Computed values

## monoclinic YInTaNbO8 [P2]
GGA-PBEsol results
calculated minimum direct energy gap: 3.467 eV

## rhombohedral HfZr2NbO8 [R-3m], at 5 gigapascals
r2SCAN+rVV10 results
remark: doubtful
density of states N(E) averaged over approximately E_F ± 0.4 eV: 0.320 states/eV per atom

## BaCaMgTeO6 [F-43m]
r²SCAN results
average volume per atom: 12.7 Å³ per atom

## orthorhombic TaRuIrCo [Pmmm]
PET-OMat-S (machine-learned potential) results
G_H: 142.4 GPa
VRH Young's modulus: 362.2 GPa
Poisson's ratio (Voigt–Reuss–Hill average): 0.272
longitudinal sound velocity v_l (polycrystalline): 5.370 km s⁻¹
polycrystalline transverse sound velocity: 3.005 km s⁻¹
Debye characteristic temperature from elastic data: 412.8 K

## cotunnite hafnium(IV) oxide [Pnma], +2% biaxial strain parallel to (010), zero out-of-plane strain
GGA-PBE results
static dielectric constant: 37.8
experimental value: unstrained HfO2 (phase not stated): static permittivity 24

## cubic PtCd2 [Fm-3m]
PET-OMat-S (machine-learned potential) results
formation energy per atom: -0.23 eV/atom

## Hf3CN2 [P-3m1]
PET-OMAD-S (machine-learned potential) results
lowest q = 0 optical phonon frequency ν_opt (minus sign if imaginary): 103.2 cm⁻¹

## tetragonal tantalum digermanide [I4/mmm], [100] axis strained by +3%, remaining dimensions unchanged
LDA (VWN) results
density of states N(E) averaged over approximately E_F ± 0.2 eV: 0.282 states/eV per atom
mean Fermi speed: 7.739 10⁵ m/s

## MnCo7 [P4/mmm], +1% biaxial strain in the (110) plane
GGA-PBE results
net spin moment: 1.93 Bohr magnetons per atom

## orthorhombic GeZnO2 [Pmc2_1]
GGA-PBEsol results
remark: without LO-TO splitting
top zone-centre optical mode: 656 cm⁻¹

## tetragonal Y2NiSiS6 [P4/mmm]
LDA results
density of states N(E) averaged over approximately E_F ± 0.2 eV: 0.368 states/eV per atom

## cubic elemental tantalum [Im-3m], under +1.12% shear between [110] and [001]
revPBE results
density of states N(E) averaged over approximately E_F ± 0.2 eV: 1.368 states/eV per atom
mean Fermi speed: 5.761 10⁵ m/s
strain energy E_s: 0.464 meV/atom
shear stress σ_s: 0.814 GPa